[r2SCAN+U, Reuss's bound at 300 K] TiTa2O6 (P42/mnm, #136): r2SCAN+U Reuss bulk modulus BR at 300 K = 196.4 GPa
[r2SCAN+U, Reuss's bound at 300 K] AlTiSbO6 (P42nm, #102): r2SCAN+U Reuss bulk modulus BR at 300 K = 215.2 GPa
[r2SCAN+U, Reuss's bound at 300 K] Li5V3O8 (C2/m, #12): r2SCAN+U Reuss bulk modulus BR at 300 K = 112.2 GPa
[r2SCAN+U, Reuss's bound at 300 K] Li2MnSi2O6 (Fdd2, #43): r2SCAN+U Reuss bulk modulus BR at 300 K = 70.5 GPa
[r2SCAN+U, Reuss's bound at 300 K] Pt2TiO6 (Pnnm, #58): r2SCAN+U Reuss bulk modulus BR at 300 K = 224.3 GPa
[r2SCAN+U, Reuss's bound at 300 K] BaCu2O4 (C2/m, #12): r2SCAN+U Reuss bulk modulus BR at 300 K = 51.2 GPa
[r2SCAN+U, Reuss's bound at 300 K] BaMoO3 (P4/mmm, #123): r2SCAN+U Reuss bulk modulus BR at 300 K = 165.7 GPa